{"formula": "Li2SiO3", "sg": "Cc", "xc": "PBEsol", "mean electron effective mass [electron masses]": 0.54}
{"formula": "ordered ZnSe₀.₂₅Te₀.₇₅", "sg": "P3m1", "xc": "PBEsol+SOC", "remark": "doubtful: the gap is so narrow that the bands may be inverted", "mean electron effective mass [electron masses]": 0.07}
{"formula": "Ge₅SSe₂Te₂", "sg": "I4mm", "xc": "r2SCAN+SOC", "mean electron effective mass [electron masses]": 0.19}
{"formula": "lithium indium oxide", "sg": "I4̄2d", "xc": "r2SCAN+D3(BJ)", "mean electron effective mass [electron masses]": 0.34}
{"formula": "Ba₃O₂Se", "sg": "P3̄m1", "xc": "LDA", "mean electron effective mass [electron masses]": 0.47}
{"formula": "Cs₂GeF₂Cl₄", "sg": "I4/mmm", "xc": "TASK", "mean electron effective mass [electron masses]": 1.14}
{"formula": "CdSiF6", "sg": "R-3", "xc": "r2SCAN+D4+SOC", "mean electron effective mass [electron masses]": 0.60}
{"formula": "ordered Mg₀.₇₅Zn₀.₂₅Cl₂", "sg": "C2", "xc": "PBEsol", "mean electron effective mass [electron masses]": 0.48}